| compound | system | functional | remark | log10 of the site-normalized net reaction rate in s⁻¹ at 150 °C, with competing channels neglected | log10 of the site-normalized net reaction rate in s⁻¹ at 250 °C, with competing channels neglected | log10 of the site-normalized net reaction rate in s⁻¹ at 350 °C, with competing channels neglected | log10 of the site-normalized net reaction rate in s⁻¹ at 450 °C, with competing channels neglected |
|---|---|---|---|---|---|---|---|
| methylated amorphous SiO2 (a model of SiOCH), with 2.8 Si-CH3 and 1.4 OH per nm² | reaction OH* + iPrOH → OiPr* + H2O (iPrOH = isopropanol), 1.45 nm² cell, gas at 10 Pa | transition-state theory on optB88-vdW//r²SCAN+rVV10 | r2SCAN+rVV10 missed its lab check on sticking probabilities; one patch of a glass that a learned potential made; the slab may have a lower form | -6.1 | -5.1 | -4.5 | -4.0 |